Computed values

Ni3Pt2B2 [C2/m]; r2SCAN; elastic constant (C11) 367 GPa; elastic constant (C12) 255 GPa; elastic constant (C13) 197 GPa; elastic constant (C22) 312 GPa; elastic constant (C23) 226 GPa; elastic constant (C33) 273 GPa
V3SiN [Cmcm]; r2SCAN; bulk modulus 237 GPa
VW4Mo [C2/m]; r2SCAN; permittivity at 633 nm (ε1) -1.5; permittivity at 633 nm (ε2) 25
VP2H8Br6 [I4/m]; r²SCAN+rVV10; hole mass (in the ab plane) 8.6 m_e; hole mass (along c) 4.5 m_e
Ca3YCo8P8 [P4/mmm]; r2SCAN; nearest neighbours (Co–P) 2.22 Å; nearest neighbours (Ca–P) 2.98 Å; nearest neighbours (Y–P) 2.98 Å
C7H8ClNO6 [P-1]; r²SCAN+rVV10 shifted to the HSE06 gap; onset of direct absorption at 1 per μm 4.64 eV; calculated onset above band gap 0.03 eV; onset of direct absorption at 10 per μm 4.70 eV; direct absorption at 589 nm 0.00 per μm; efficiency of an ideal solar cell 0.5 μm thick by direct absorption 0.0 %
Li4MnRhO6 [C2]; r²SCAN+SOC; orbital moments (spins along [−0.71 0 1], Mn) -0.016 μB; orbital moments (spins along [−0.71 0 1], Rh) -0.033 μB; orbital moments (spins along [1 0 0.84], Mn) -0.020 μB; orbital moments (spins along [1 0 0.84], Rh) 0.118 μB
CrTi2Te6 [P-3m1]; r²SCAN+rVV10; shear modulus 19.7 GPa; Young's modulus 49.8 GPa; Poisson ratio 0.26; density 6.28 g/cm³; hydrostatic bulk modulus 33.4 GPa; universal anisotropy index 1.1